{"compound": "monoclinic MnCo2", "space_group": "C2/m", "method": "DFT (r2SCAN)", "resistivity times mean free path along worst axis [×10⁻¹⁶ Ω m²]": 12.4, "spin polarisation of current [%]": 72}
{"compound": "hexagonal Pd6AlSb2", "space_group": "P-62m", "method": "DFT (r2SCAN)", "resistivity times mean free path along worst axis [×10⁻¹⁶ Ω m²]": 30.1}
{"compound": "tetragonal ScZr2TiO", "space_group": "P4/mmm", "method": "DFT (r2SCAN)", "resistivity times mean free path along worst axis [×10⁻¹⁶ Ω m²]": 24.2}
{"compound": "tetragonal La5Ga3", "space_group": "P4/ncc", "method": "DFT (r2SCAN)", "resistivity times mean free path along worst axis [×10⁻¹⁶ Ω m²]": 48.4, "spin polarisation of current [%]": 5}
{"compound": "MgIn2Sn6", "space_group": "C2/m", "method": "DFT (r2SCAN)", "resistivity times mean free path along worst axis [×10⁻¹⁶ Ω m²]": 340}
{"compound": "tetragonal Hf2CrAl", "space_group": "P4/mmm", "method": "DFT (r2SCAN)", "resistivity times mean free path along worst axis [×10⁻¹⁶ Ω m²]": 24.5, "spin polarisation of current [%]": -23}
{"compound": "orthorhombic CaZnSi", "space_group": "Pnma", "method": "DFT (r2SCAN)", "resistivity times mean free path along worst axis [×10⁻¹⁶ Ω m²]": 88.5}
{"compound": "orthorhombic Cr2IrB2", "space_group": "Pnnm", "method": "DFT (r2SCAN)", "resistivity times mean free path along worst axis [×10⁻¹⁶ Ω m²]": 40.3}
{"compound": "hexagonal YMgGa4", "space_group": "P-6m2", "method": "DFT (r2SCAN)", "resistivity times mean free path along worst axis [×10⁻¹⁶ Ω m²]": 59.7}
{"compound": "tetragonal RhIr8", "space_group": "I4/mmm", "method": "DFT (r2SCAN)", "resistivity times mean free path along worst axis [×10⁻¹⁶ Ω m²]": 4.62}
{"compound": "tetragonal Ir2NbGa", "space_group": "I4/mmm", "method": "DFT (r2SCAN)", "resistivity times mean free path along worst axis [×10⁻¹⁶ Ω m²]": 44.2}
{"compound": "orthorhombic Y2Fe2Ir3B4", "space_group": "Fmmm", "method": "DFT (r2SCAN)", "resistivity times mean free path along worst axis [×10⁻¹⁶ Ω m²]": 34.2}
{"compound": "trigonal Y3Te2S", "space_group": "P-3m1", "method": "r2SCAN+rVV10", "resistivity times mean free path along worst axis [×10⁻¹⁶ Ω m²]": 19.2}
{"compound": "orthorhombic Ca3MgAu2", "space_group": "Immm", "method": "DFT (r2SCAN)", "resistivity times mean free path along worst axis [×10⁻¹⁶ Ω m²]": 39.6}
{"compound": "rhombohedral HgIn4SnS8", "space_group": "R3m", "method": "DFT (r2SCAN)", "resistivity times mean free path along worst axis [×10⁻¹⁶ Ω m²]": 67.2}
{"compound": "VMo14Cr", "space_group": "P4/mmm", "method": "DFT (r2SCAN)", "resistivity times mean free path along worst axis [×10⁻¹⁶ Ω m²]": 8.90}
{"compound": "trigonal ScZrTi", "space_group": "P-3m1", "method": "DFT (r2SCAN)", "resistivity times mean free path along worst axis [×10⁻¹⁶ Ω m²]": 41.9, "spin polarisation of current [%]": 9}
{"compound": "monoclinic Co5IrTe12", "space_group": "C2/m", "method": "r2SCAN+rVV10", "resistivity times mean free path along worst axis [×10⁻¹⁶ Ω m²]": 97.5}
{"compound": "Ta6Nb5Al", "space_group": "Immm", "method": "DFT (r2SCAN)", "resistivity times mean free path along worst axis [×10⁻¹⁶ Ω m²]": 17.4}
{"compound": "orthorhombic TiFe6Al6", "space_group": "Immm", "method": "DFT (r2SCAN)", "resistivity times mean free path along worst axis [×10⁻¹⁶ Ω m²]": 38.7, "spin polarisation of current [%]": 0.0}
{"compound": "TaAl5", "space_group": "P6322", "method": "DFT (r2SCAN)", "resistivity times mean free path along worst axis [×10⁻¹⁶ Ω m²]": 18.2}
{"compound": "orthorhombic Mg3RhSn2", "space_group": "Immm", "method": "DFT (r2SCAN)", "resistivity times mean free path along worst axis [×10⁻¹⁶ Ω m²]": 30.8}
{"compound": "Sr2Au2Bi", "space_group": "Immm", "method": "r2SCAN+rVV10", "resistivity times mean free path along worst axis [×10⁻¹⁶ Ω m²]": 32.1}
{"compound": "trigonal Y2Cu6Ga", "space_group": "P-3m1", "method": "DFT (r2SCAN)", "resistivity times mean free path along worst axis [×10⁻¹⁶ Ω m²]": 16.0}
{"compound": "monoclinic La6Ir3Ga", "space_group": "P21/m", "method": "DFT (r2SCAN)", "resistivity times mean free path along worst axis [×10⁻¹⁶ Ω m²]": 65.9}
{"compound": "monoclinic NdCrOSe2", "space_group": "C2/m", "method": "DFT (r2SCAN)", "resistivity times mean free path along worst axis [×10⁻¹⁶ Ω m²]": 350}
{"compound": "tetragonal Mg3AgAu12", "space_group": "P4/mmm", "method": "DFT (r2SCAN)", "resistivity times mean free path along worst axis [×10⁻¹⁶ Ω m²]": 10.9}
{"compound": "orthorhombic Ca2Pt5Ga4", "space_group": "Fmmm", "method": "DFT (r2SCAN)", "resistivity times mean free path along worst axis [×10⁻¹⁶ Ω m²]": 41.8}
{"compound": "monoclinic LaPt2Sn2", "space_group": "P21/m", "method": "DFT (r2SCAN)", "resistivity times mean free path along worst axis [×10⁻¹⁶ Ω m²]": 31.4}
{"compound": "Ba6Te3SeI2", "space_group": "C2/m", "method": "r2SCAN+rVV10", "resistivity times mean free path along worst axis [×10⁻¹⁶ Ω m²]": 40.8}
{"compound": "Cu2GaSe2S", "space_group": "Cc", "method": "DFT (r2SCAN)", "resistivity times mean free path along worst axis [×10⁻¹⁶ Ω m²]": 32.9}
{"compound": "LuPu2O6", "space_group": "Immm", "method": "r2SCAN+U", "resistivity times mean free path along worst axis [×10⁻¹⁶ Ω m²]": 400, "spin polarisation of current [%]": 100}